- triclinic Au8Ge5P11 (P1, No. 1): r2SCAN mass per unit volume 8.08 g cm⁻³, ΔE vs. competing phases 51 meV/atom, E_coh 3.62 eV/atom, DOS at the Fermi level 0.24 per eV per atom
- tetragonal Be5CN2 (I-4m2, No. 119): r2SCAN mass per unit volume 2.59 g cm⁻³, ΔE vs. competing phases 110 meV/atom, E_coh 5.28 eV/atom
- C54 TiGe2 (Fddd): PBEsol mass per unit volume 6.90 g cm⁻³, ΔE vs. competing phases -60 meV/atom, DOS at the Fermi level 0.36 per eV per atom [lab value: density = 6.69 g/cm³ (TiSi2 type, X-ray)]
- tetragonal Nb2K3O6F (I4/mmm, No. 139): r2SCAN mass per unit volume 3.99 g cm⁻³, E_coh 5.58 eV/atom
- Nd2O2Se (P-3m1), no spin: r2SCAN mass per unit volume 6.78 g cm⁻³
- cubic tantalum carbide (Ta26C27) (Fm-3m, No. 225), non-spin-polarized: r2SCAN mass per unit volume 13.98 g cm⁻³, E_coh 8.42 eV/atom, DOS at the Fermi level 0.235 per eV per atom
- orthorhombic Hf2Pd4Pt9 intermetallic (Cmmm, No. 65): r2SCAN mass per unit volume 17.96 g cm⁻³, E_coh 5.95 eV/atom, DOS at the Fermi level 0.961 per eV per atom
- rhombohedral nickel aluminum telluride (Ni3Al2Te) (R-3m, No. 166): r2SCAN mass per unit volume 7.14 g cm⁻³, ΔE vs. competing phases 104 meV/atom, E_coh 4.33 eV/atom, DOS at the Fermi level 0.43 per eV per atom
- rhombohedral TaSc6Te7I7 (R32, No. 155): optB86b-vdW mass per unit volume 5.27 g cm⁻³, ΔE vs. competing phases 119 meV/atom, DOS at the Fermi level 0.45 per eV per atom
- orthorhombic TiW3 intermetallic (Immm, No. 71): r2SCAN mass per unit volume 15.74 g cm⁻³, ΔE vs. competing phases 23 meV/atom, E_coh 7.21 eV/atom, DOS at the Fermi level 0.74 per eV per atom
- orthorhombic barium zirconium technetium antimonide (BaZr4Tc3Sb) (Cmmm, No. 65): r2SCAN mass per unit volume 6.93 g cm⁻³, ΔE vs. competing phases 26 meV/atom, E_coh 5.70 eV/atom, DOS at the Fermi level 0.56 per eV per atom
- orthorhombic LaAsS (Pnma, No. 62): r2SCAN mass per unit volume 5.60 g cm⁻³, ΔE vs. competing phases -95 meV/atom, E_coh 5.16 eV/atom
- Os2Si2TeSe (P21): PBEsol mass per unit volume 10.23 g cm⁻³, ΔE vs. competing phases 146 meV/atom
- Li4Ca3Si2N6 (C2/m): r2SCAN mass per unit volume 2.87 g cm⁻³, ΔE vs. competing phases -28 meV/atom, E_coh 4.53 eV/atom
- tetragonal calcium osmium silicide (Ca3Os4Si4) (I4/mmm, No. 139): r2SCAN mass per unit volume 8.00 g cm⁻³, ΔE vs. competing phases 5 meV/atom, E_coh 5.77 eV/atom, DOS at the Fermi level 0.36 per eV per atom
- tetragonal CrGeO5 (P4/n, No. 85): r2SCAN+rVV10 mass per unit volume 4.28 g cm⁻³, ΔE vs. competing phases 194 meV/atom, E_coh 4.74 eV/atom
- tetragonal PtGe3O8 (P-421m, No. 113): r2SCAN mass per unit volume 7.71 g cm⁻³, ΔE vs. competing phases 4 meV/atom, E_coh 4.85 eV/atom
- orthorhombic potassium sodium indium iodide (K3Na2In4I9) (Immm, No. 71): r2SCAN+rVV10 mass per unit volume 4.30 g cm⁻³, ΔE vs. competing phases 17 meV/atom, E_coh 2.70 eV/atom
- tetragonal titanium nitride (Ti5N7) (P4/mmm, No. 123): r2SCAN mass per unit volume 4.59 g cm⁻³, ΔE vs. competing phases 105 meV/atom, E_coh 6.30 eV/atom, DOS at the Fermi level 0.49 per eV per atom
- rhombohedral copper(II) sulfide (CuS) (R-3m, No. 166): r2SCAN mass per unit volume 4.65 g cm⁻³, ΔE vs. competing phases 45 meV/atom, E_coh 3.66 eV/atom, DOS at the Fermi level 0.50 per eV per atom [lab value: CuS (P63/mmc): density = 4.6 g/cm³ (288 to 298 K), cohesive energy = 3.473 eV per atom (standard enthalpy of atomisation at 298 K)]
- monoclinic CoZr4As6O24 (Pc, No. 7): r2SCAN+U mass per unit volume 3.82 g cm⁻³, ΔE vs. competing phases 13 meV/atom
- monoclinic copper selenide (Cu27Se16) (Pm, No. 6): r2SCAN mass per unit volume 6.61 g cm⁻³, ΔE vs. competing phases 33 meV/atom, E_coh 3.53 eV/atom, DOS at the Fermi level 0.39 per eV per atom
- rhombohedral CaAu3Al7 intermetallic (R-3c, No. 167): r2SCAN mass per unit volume 6.85 g cm⁻³, ΔE vs. competing phases 13 meV/atom, E_coh 3.90 eV/atom, DOS at the Fermi level 0.41 per eV per atom
- hexagonal SrCu2Al3 intermetallic (P6/mmm, No. 191): r2SCAN mass per unit volume 4.57 g cm⁻³, ΔE vs. competing phases 20 meV/atom, E_coh 3.71 eV/atom, DOS at the Fermi level 0.26 per eV per atom